HSE06 on r2SCAN geometries gives an In atom (bonded to 6 O; 3.69 Å from the defect) at an O vacancy holding one H (charge +1; as H on metal; the missing O was bonded to 3 In; nearest metals In at 2.1 Å, In at 2.2 Å, In at 2.3 Å, In at 3.1 Å and In at 3.2 Å) in amorphous In2O3 (remark: such values missed their lab check, which had only other elements; a learned potential made the glass) a ¹¹⁵In quadrupolar coupling constant C_Q of -161 MHz.
HSE06 on r2SCAN geometries predicts that an In atom (bonded to 5 O at 2.08 to 2.33 Å) in amorphous In-Ga oxide (In:Ga = 1:1) (defect-free, quenched sample 6) (remark: such values missed their lab check, which had only other elements; a learned potential made the glass) has a ¹¹⁵In quadrupolar coupling constant C_Q of -191 MHz.